Formula, Method, Result
fcc Co(110)/CaMoO4(112) interface, r2SCAN+rVV10, smallest cross-interface atomic separation 1.94 Å; dipole potential step across the interface 0.397 eV
"YCuS2(100)/Si(100) interface, fit 3", r2SCAN+rVV10, smallest cross-interface atomic separation 2.15 Å; dipole potential step across the interface -0.310 eV
"rhombohedral LaAlO3(01-12)/BaF2(111) interface, fit 3", r2SCAN+rVV10, smallest cross-interface atomic separation 2.08 Å
TaB2(10-12)/ZnIn2Te4(100) interface, r2SCAN+rVV10, smallest cross-interface atomic separation 2.63 Å; dipole potential step across the interface -1.33 eV
Pnma FeB(110) on Pnnm Bi2O2S(011), r2SCAN+rVV10, smallest cross-interface atomic separation 1.33 Å; dipole potential step across the interface 1.73 eV
Pm-3m CsBr(110) on P-6c2 BaTiSi3O9(0001), r2SCAN+rVV10, smallest cross-interface atomic separation 2.75 Å
"CoAl(100)/AgAlTe2(103) interface, fit 2", r2SCAN+rVV10, smallest cross-interface atomic separation 2.35 Å; dipole potential step across the interface -1.36 eV
CdP2(100)/trigonal GeO2(10-10) interface, r2SCAN+rVV10, smallest cross-interface atomic separation 1.59 Å